{"compound": "bare NiSi (010) substrate (Pnma axes, b < a, c)", "system": "surface Si atom (bonded to 4 Ni and Si, and to O of the adsorbate; level with the adsorbate-free surface's top heavy atom) beside intact adsorbed EtCOOH, coverage = 0.89/nm2", "method": "r2SCAN+rVV10", "remark": "the thin slab distorts; the surface is metastable, as it has a lower form; at best metastable, as a reacted form is lower; a bond of the surface opens", "minimum bond distance r_min(Si–Ni) [Å]": 2.27, "longest Si-Ni bond distance [Å]": 2.36, "r(Si-Si) [Å]": 2.59, "bond length between surface Si and adsorbate O [Å]": 1.69}